First-principles data

The reaction Si-C + CH3OH → Si-OCH3 + H-C of one molecule with one Si-C bond in organosilicate glass (SiCOH) with CH2 as a quarter of its bridges (modelled as Si32C16O48H32) (at one 1.84 Å bond picked for a low product, with the attacked Si bonded to 3 O and 1 C, and the leaving C to 2 H and 2 Si at angles of 106°, 111° and 117° to the bond) was studied in PBE0-D3(BJ) on r2SCAN+rVV10 geometries (remark: the glass is a bond-switching model), where its calculated band gap at Γ of the host cell before the molecule is added equals 7.13 eV, its calculated band gap E$_{g}$ of the simulation cell (Γ point, pre-reactive complex) equals 7.03 eV, its calculated transition-state band gap at Γ equals 6.62 eV and its calculated supercell band gap at Γ in the product state equals 7.03 eV.
The reaction Ti-O + NH3 → Ti-NH2 + H-O of one molecule with one Ti-O bond in non-crystalline SrTiO$_{3}$ (one typical scissile bond of 1.83 Å, first coordination shell of the attacked Ti: 5 O, of the leaving O: 2 Ti, 2 Sr at 90°, 94° and 129° from the bond) was studied in PBE0-D3(BJ) on r2SCAN+rVV10 geometries (remark: a learned potential made the glass; the attacked bond doesn't fully break), where its calculated transition-state band gap at Γ equals 5.52 eV and its calculated supercell band gap at Γ in the product state equals 5.36 eV.
Within PBE0-D3(BJ) on r2SCAN+rVV10 geometries, the reaction In-O + H2 → In-H + H-O of one molecule with one In-O bond in non-crystalline In$_{2}$O$_{3}$ (one site selected for a low-lying product, d(In–O) = 2.05 Å, ∠In–O–In = 100° and 141° involving this bond, attacked In with 5 O neighbors, leaving O with 3 In) (remark: a learned potential made the glass; reducing the cations instead may be far more favourable; the attacked bond doesn't fully break) is found to have a calculated transition-state band gap at Γ of 2.51 eV and a calculated supercell band gap at Γ in the product state of 3.04 eV.
The reaction Al-O + H2S → Al-SH + H-O of one molecule with one Al-O bond in amorphous LaAlO3 (at one 1.76 Å bond picked as typical, with the attacked Al bonded to 4 O, and the leaving O to 2 Al and 1 La at angles of 120° and 134° to the bond) was studied in PBE0-D3(BJ) on r2SCAN+rVV10 geometries (remark: a learned potential made the glass; the molecule falls apart with no barrier; the attacked bond doesn't fully break), where its calculated supercell band gap at Γ in the product state equals 5.71 eV.
The reaction Si-O + HBr → Si-Br + H-O of one molecule with one Si-O bond in OH-containing amorphous SiO$_{2}$ (OH/Si molar ratio 1/6, cell composition Si$_{36}$O$_{75}$H$_{6}$) (a single typical 1.61 Å bond between the attacked Si (bound to 4 O) and the leaving O (bound to 2 Si, bond angle 170°)) was studied in PBE0-D3(BJ) on r2SCAN+rVV10 geometries (remark: the glass is a bond-switching model), where its calculated band gap at Γ of the host cell before the molecule is added equals 8.26 eV and its calculated band gap E$_{g}$ of the simulation cell (Γ point, pre-reactive complex) equals 7.29 eV.
Within r2SCAN+rVV10, the reaction Si-O + HBr → Si-Br + H-O of one molecule with one Si-O bond in amorphous Si$_{40}$O$_{70}$ (SiOₓ, x = 1.75) (one bond picked for low TS energy, r = 1.65 Å, attacked Si coordination: 3 O + 1 Si, leaving O coordination: 2 Si, angle at leaving atom: 135°) (remark: the glass is a bond-switching model) is found to have a calculated band gap at Γ of the host cell before the molecule is added of 4.81 eV, a calculated band gap E$_{g}$ of the simulation cell (Γ point, pre-reactive complex) of 4.80 eV, a calculated transition-state band gap at Γ of 4.66 eV and a calculated supercell band gap at Γ in the product state of 4.88 eV.
The reaction As-As + HF → As-F + H-As of one molecule with one As-As bond in non-crystalline As$_{2}$Se$_{3}$ (typical homopolar bond of 2.46 Å, target As with 2 Se and 1 As neighbours, departing As with 2 Se and 1 As making 88° and 105° with the bond) was studied in PBE0-D3(BJ) on r2SCAN+rVV10 geometries (remark: a learned potential made the glass), where its calculated band gap at Γ of the host cell before the molecule is added equals 2.53 eV, its calculated band gap E$_{g}$ of the simulation cell (Γ point, pre-reactive complex) equals 2.52 eV and its calculated supercell band gap at Γ in the product state equals 2.46 eV.
Within PBE0-D3(BJ) on r2SCAN+rVV10 geometries, the reaction Si-O + HBr → Si-Br + H-O of one molecule with one Si-O bond in non-crystalline MgSiO$_{3}$ (at a representative 1.73 Å Si–O bond, with the attacked Si coordinated by 4 O, and the leaving O by 2 Si and 1 Mg at 120° and 132° to that bond) (remark: a learned potential made the glass) is found to have a calculated band gap at Γ of the host cell before the molecule is added of 6.18 eV.